Li2SiO3 in Cc
functional: DD-r2SCANH+SOC
calculated energy band gap: 9.57 eV

Sb2OSSe in C2/m
functional: SevenNet-0+D3(BJ) (machine-learned potential)
bulk elastic modulus: 32 GPa